{"compound": "Y5RhPd4", "space_group": "P4/mmm", "method": "GGA-PBEsol", "heat of formation [eV atom⁻¹]": -0.85}